Compound; Symmetry; System; Method; Remark; Result
Mo3RuCN; Imm2; -0.5% uniaxial strain along [100]; DFT-PBEsol; doubtful: the average over energy may be far from the value at the Fermi level itself, and can even change the other way; density of states within about 0.2 eV of the Fermi level 0.650 states/eV per atom
TiMnRh2; P4/mmm; on the lattice of ScMnRh2; MVS; -; "density of states within about 0.2 eV of the Fermi level 0.280 states/eV per atom; mean Fermi velocity 4.086 10⁵ m/s; spin polarisation near the Fermi level -17.95 %; largest spin moment on one atom 4.120 μB"
SnIn2P; No. 194; -; DFT-HSE06; -; density of states within about 0.2 eV of the Fermi level 0.349 states/eV per atom
In4Au2Sb; No. 107; -; DFT-r2SCAN; -; density of states within about 0.2 eV of the Fermi level 0.385 states/eV per atom
Sn2PdNiSr; No. 129; -; DFT-r2SCAN; -; density of states within about 0.2 eV of the Fermi level 0.512 states/eV per atom
AlK2F6; No. 164; pressure: 10 GPa; DFT-r2SCAN; -; density of states within about 0.2 eV of the Fermi level 1.287 states/eV per atom
Hf2PdAs4; P-4m2; +2.25% shear strain between [110] and [001]; DFT (LDA); -; density of states within about 0.2 eV of the Fermi level 0.351 states/eV per atom
AgPd2RhMg4; No. 166; keeping the Mg4RhNi2Ag lattice; DFT-PBEsol; -; density of states within about 0.2 eV of the Fermi level 0.421 states/eV per atom
Hf3S4Te2; P3m1; -; v2-sregTM; -; density of states within about 0.2 eV of the Fermi level 0.228 states/eV per atom
Cd3SeTe2; No. 164; -; LDA (VWN); -; density of states within about 0.2 eV of the Fermi level 0.432 states/eV per atom
Al4Ru5Ti; No. 123; pressure: 10 GPa; LAK; -; density of states within about 0.2 eV of the Fermi level 0.649 states/eV per atom
SnCuNi2; No. 123; -; r2SCAN+rVV10; -; "density of states within about 0.2 eV of the Fermi level 0.494 states/eV per atom; mean Fermi velocity 5.110 10⁵ m/s"
Al4Cu4NiCo; No. 8; -; DFT (LDA); -; density of states within about 0.2 eV of the Fermi level 0.532 states/eV per atom
Nb2Ta6Zr; No. 164; -; DFT-r2SCAN; -; density of states within about 0.2 eV of the Fermi level 1.352 states/eV per atom
PdTa4; No. 69; keeping the Ta4Ni lattice; DFT-r2SCAN; -; density of states within about 0.2 eV of the Fermi level 0.965 states/eV per atom
Al4Ti3Ru; No. 123; keeping the RuCu3Al4 lattice; DFT-r2SCAN; -; "density of states within about 0.2 eV of the Fermi level 0.721 states/eV per atom; elastic constant C11 382.0 GPa; elastic constant C12 103.8 GPa; elastic constant C13 264.1 GPa; elastic constant C33 249.0 GPa; elastic constant C44 152.2 GPa"
Cr3Ni; Pm-3n; +1% biaxial strain in the (001) plane; DFT (LDA); -; "density of states within about 0.2 eV of the Fermi level 1.407 states/eV per atom; energy relative to the unstrained cell 4.190 meV/atom; mean in-plane stress, positive in tension 5.957 GPa"
SnAg3Pt4; No. 139; (110) biaxial strain, ε = -1.2%; AM05; doubtful: the k-mesh, or the interpolation on it, may be too coarse; density of states within about 0.2 eV of the Fermi level 0.346 states/eV per atom
GaCuNi2; No. 123; -; DFT (LDA); -; density of states within about 0.2 eV of the Fermi level 0.286 states/eV per atom
theta-TaN; P-6m2; +4.5% shear strain between [1-100] and [11-20]; DFT-r2SCAN; -; "density of states within about 0.2 eV of the Fermi level 0.019 states/eV per atom; energy relative to the unstrained cell 16.34 meV/atom; shear stress 10.93 GPa"
Ca2N2Br; No. 15; +1% biaxial strain parallel to (010), zero out-of-plane strain; DFT-PBEsol; doubtful: the average over energy may be far from the value at the Fermi level itself, and can even change the other way; density of states within about 0.2 eV of the Fermi level 0.425 states/eV per atom
BiSbAs2; R3m; -; DFT (LDA); -; "density of states within about 0.2 eV of the Fermi level 0.189 states/eV per atom; mean Fermi velocity 5.337 10⁵ m/s"
triiron carbide; No. 167; up-up-down magnetic order; DFT (LDA); -; "density of states within about 0.2 eV of the Fermi level 1.324 states/eV per atom; spin polarisation near the Fermi level 10.22 %; largest spin moment on one atom 1.371 μB; energy relative to the parallel start 79.06 meV per Fe atom"
MnRb2H4; No. 139; -; DFT (LDA); not the ground state; "density of states within about 0.2 eV of the Fermi level 0.657 states/eV per atom; spin polarisation near the Fermi level -48.82 %; largest spin moment on one atom 3.512 μB"